DFT results

Crystal & Symmetry & System & Method & Remark & Result \\
\hline
transition state of the gas-phase reaction Ru(C2H5)Cp(CO)2 + HOSiH2OSiH2OH → Ru(OSiH2OSiH2OH)Cp(CO)2 + C2H6 & - & singlet path, step 1 of 2; second reactant: a molecular model of a pair of neighbouring silanols; surface modeled: silica & ωB97X-D3(BJ) & - & Ru–C separation for the bond that undergoes scission in the reaction 2.36 angstrom; Ru–C Mayer BO (bond cleaved in the reaction) 0.52; H–O separation for the bond that undergoes scission in the reaction 1.49 angstrom; H–O Mayer BO (bond cleaved in the reaction) 0.21; r_Ru–O (bond formed during the reaction) 3.02 angstrom; MBO of the Ru–O bond that forms in the reaction 0.02 \\
the gas-phase dissociative ionization e⁻ + GeMe3(OtBu) → GeMe2(OtBu)⁺ + CH3 + 2 e⁻ & - & - & r2SCAN-D4//ωB97X-D3(BJ) & not checked against measurements & thermochemical onset at 0 K 9.26 eV \\
charge-compensated Al-doped tetragonal HfO2 (P42/nmc) with Al on 6.25% of cation sites and vacancies on 1.56% of O sites & - & epitaxially strained to the (001) plane of the polar phase at +1% biaxial strain, in its own lowest-energy orientation, single Hf30Al2O63 SQS & r2SCAN+rVV10 & not checked against measurements; the tetragonal cell is distorted, and is tetragonal only on average & average high-frequency dielectric constant ε∞ 4.60 \\
aluminum (Al) & Fm-3m & interstitial B paired with interstitial O, 108-site cell, pair separation 2.62 Å, no common host neighbours, B with 4 and O with 4 Al neighbours & r2SCAN & - & change in relaxation volume upon pair formation 2.8 Å^3; maximum host-atom displacement 0.40 angstrom; QTAIM atomic charge q(B) -3.48 e; minimum B-Al distance 2.06 angstrom; QTAIM atomic charge q(O) -1.84 e; minimum O-Al distance 1.83 angstrom \\
gas-phase dissociative electron attachment e⁻ + SiH2(nPr) → SiH2⁻ + nPr & - & - & ωB97M-V//ωB97X-D3(BJ) & not checked against measurements & thermochemical onset at 0 K 1.52 eV \\
monoclinic (P21/c) Hf0.5Zr0.5O2 with Al on 3.12% of the cation sites and Ta on 3.12% of the cation sites & - & stress-free, one quasi-random Hf15Zr15AlTaO64 cell & r2SCAN+rVV10 & - & mean strain-clamped static permittivity, electronic plus ionic 18.8; ε_min^S (static, smallest principal value) 15.4; intermediate principal clamped static permittivity ε^S 19.7; largest eigenvalue of the static dielectric tensor at fixed strain 21.3 \\
gaseous Ta(NEt)Cl3 & - & name: trichloro(ethylimido)tantalum & binary-encounter-Bethe (BEB) theory on Hartree-Fock orbitals with an ωB97M-V threshold & not checked against measurements; Hartree-Fock's electronic state may differ from DFT's & total electron-impact ionization cross section Q_ion(70 eV) 19.9 Å²; total electron-impact ionization cross section Q_ion(100 eV) 19.4 Å²; total electron-impact ionization cross section Q_ion(200 eV) 15.3 Å²; total electron-impact ionization cross section Q_ion(500 eV) 8.95 Å²; total electron-impact ionization cross section Q_ion(1000 eV) 5.41 Å² \\
solid cobalt & P63/mmc & etch reaction Co(s) + PF3(g) → Co(PF3)(g) & rev-vdW-DF2//r2SCAN+rVV10 & only r2SCAN+rVV10 has a lab check's verdict; another spin state is close in energy & overall ΔE per removed atom 3.68 eV \\
an isolated pair of neutral P and Zn atoms & - & lowest electronic state found, classical scattering by the repulsive part of the potential, by centre-of-mass energy & scalar-relativistic MP2 & not checked against measurements & cross section for momentum transfer at an energy of 100 eV 3.02 Å²; cross section for momentum transfer at an energy of 300 eV 1.79 Å²; cross section for momentum transfer at an energy of 1000 eV 0.932 Å²; cross section for momentum transfer at an energy of 3000 eV 0.436 Å² \\
product-side complex in the gas-phase protolytic ligand exchange Co(CH2CHCH2)(CO)3 + CH3OH → Co(CH3O)(CO)3 + CH3CHCH2 & - & singlet state & r2SCAN-D4//ωB97X-D3(BJ) & not checked against measurements & relative enthalpy at 298 K (vs. separated reactants) 20.5 kJ/mol \\
a 5-atom Co cluster on bare RuO2(110) & - & unreacted with the surface & RPBE & the same calculation in r2SCAN+rVV10 missed its lab check; the slab's magnetism may be an artefact & energy of the heaped or upright form less the flat-lying form -0.53 eV \\
clean (100)-oriented TiN surface & - & MoCl5 adsorbed on a full inhibitor layer of hexafluoroacetylacetone (enol) (bound by Hhfac → C5HO2F6* + ½ H2; 2.8 per nm²), 1.78 nm² periodic slab model & transition-state theory on rev-vdW-DF2//r2SCAN+rVV10 & not checked against measurements; the adsorbed precursor is ionized, so this holds only at about one per cell; with estimated vibrations & log10 of the molecular desorption rate constant in s⁻¹ at 250 °C 12.4 \\
tetragonal (P42/nmc) Hf0.5Zr0.5O2 with Sr on 9.38% of the cation sites and compensating vacancies on 4.69% of the O sites & - & stress-free, one quasi-random Zr15Hf14Sr3O61 cell & PBEsol & the same calculation in r2SCAN+rVV10 missed its lab check; the tetragonal cell is distorted, and is tetragonal only on average; nearer to cubic than to tetragonal & total energy difference with respect to the polar Pca2_1 polymorph -43.8 meV per formula unit \\
Si-H oxidation step for SiGe in aqueous PAA (peracetic acid) modeled with the Si(GeH3)3-H cluster & - & single-step oxidation in 1 M etchant, 3 extra water molecules treated explicitly & r2SCAN-D4/SMD//B3LYP-D4 & this method missed its lab check & ΔG of the reactant complex vs. separated reactants (25 °C) 21.3 kJ/mol; Gibbs energy of the transition state relative to the separated reactants (Si-O forms, H-O forms, Si-H breaks, O-O breaks and H transfer, 25 °C) 74.6 kJ/mol; ΔG(separated reactants → product complex) at 25 °C -377.7 kJ/mol \\
pair of W(110) electrodes separated by amorphous HfO2 & - & O atom (bonded to 2 Hf at 2.15 to 2.26 Å and 3 W at 2.20 to 2.58 Å; 1.6 Å into the amorphous HfO2 from the electrode's outer plane) in a stack & PBEsol ΔSCF on r2SCAN geometries & atoms' shifts narrowly missed their lab check; one small model of the interface; the stack has a lower, rebuilt form; the shift's zero is unsure by a few tenths of an eV & oxygen 1s binding energy minus its average over the amorphous HfO2 region 3 to 5.5 Å away from the metal 0.62 eV; initial-state shift of the oxygen 1s binding energy from its average in the amorphous HfO2 at distances of 3 to 5.5 Å from the metal 1.33 eV; ΔBE(O 1s) from final-state screening (vs. a-HfO2 average at 3–5.5 Å from the metal) -0.71 eV \\
2×1-reconstructed Ge(001), otherwise H-terminated & - & reaction GeH3* + H* → GeH2* + H2(g) (elimination from an adsorbed fragment; the group's H leaves with the other site's H) at neighbouring atoms of two dimers in one row (Ge-GeH3 and Ge-H), 2.56 nm² simulation cell & r2SCAN+rVV10 & not checked against measurements; no saddle was found & energy barrier 2.22 eV \\